Computed values

Calculations on In3Ga5Se5S3 (P3m1) (-0.75% equibiaxial strain in (0001)) with r²SCAN+D3(BJ) yield an electron effective mass m* of 0.17 mₑ. Calculations on ZnCdVN3 (Cm) with GGA-PBEsol yield an electron effective mass m* of 0.87 mₑ. With DFT-LDA, we obtain for YCdAsO (P4/nmm) (lattice parameters set to YZnAsO values) (remark: doubtful) an electron effective mass m* of 0.18 mₑ. With HSE, we obtain for Cs2AlH5 (cesium aluminum hydride) (P4/mmm) an electron effective mass m* of 0.57 mₑ. Calculations on RbF (rubidium fluoride) (R3m) with DFT-LDA yield an electron effective mass m* of 0.45 mₑ. Calculations on Na2HI (P4/mmm) with PBEsol+D3 yield an electron effective mass m* of 0.41 mₑ. Calculations on Mg2MnSe3 (magnesium manganese selenide) (Imm2) (1 GPa) with GGA-PBEsol yield an electron effective mass m* of 1.76 mₑ. With r²SCAN+D3(BJ), we obtain for CBr3F (Pnma) (remark: doubtful) an electron effective mass m* of 1.50 mₑ. Calculations on 2H-MoTe2 (P6_3/mmc) (+1.5% equibiaxial strain in (11-20)) with HSE (remark: doubtful) yield an electron effective mass m* of 0.51 mₑ. With SCAN+rVV10, we obtain for LiScSeTe (R3m) an electron effective mass m* of 1.51 mₑ. With GGA-PBEsol, we obtain for Zn2PN3 (Cmc2_1) (ε_[100] = -2.4%, uniaxial) an electron effective mass m* of 0.33 mₑ. With r²SCAN, we obtain for monoclinic Ag2CO3 an electron effective mass m* of 0.72 mₑ. With r²SCAN, we obtain for CaPb3Ge2O8 (C2) (+1% uniaxial strain along [010]) an electron effective mass m* of 1.28 mₑ. With r²SCAN, we obtain for SiGeS4 (I-4) (-3% (100) biaxial strain, out-of-plane dimension fixed) an electron effective mass m* of 0.77 mₑ. Calculations on AlGaMgO4 (aluminum gallium magnesium oxide) (R3m) with GGA-PBEsol yield an electron effective mass m* of 0.30 mₑ. Calculations on ScSnBr5 (Immm) with WC yield an electron effective mass m* of 0.61 mₑ. Calculations on Sc3Ga2Al3N8 (scandium gallium aluminum nitride) (Cmm2) with GGA-PBEsol yield an electron effective mass m* of 0.46 mₑ. With TPSS, we obtain for Mg2HfO4 (C2/m) an electron effective mass m* of 0.52 mₑ. With r²SCAN, we obtain for In4GaYN6 (P3) an electron effective mass m* of 0.14 mₑ. Calculations on C32H22Br2O2 (P-1) with rVV10 (remark: doubtful) yield an electron effective mass m* of 3.29 mₑ. With GGA-PBEsol, we obtain for Al4As3Sb (R3m) ([0001] axis strained by +2%, remaining dimensions unchanged) (remark: doubtful) an electron effective mass m* of 0.09 mₑ. With r²SCAN, we obtain for Bi2O2S (Pnnm) an electron effective mass m* of 0.22 mₑ. With r²SCAN+D4, we obtain for C15H7Cl2N4O2 (P2_1/c) (1 GPa) an electron effective mass m* of 0.85 mₑ. Calculations on Y5Ga3N8 (yttrium gallium nitride) (C222) (lattice parameters set to Sc5Ga3N8 values) with DFT-LDA yield an electron effective mass m* of 0.30 mₑ.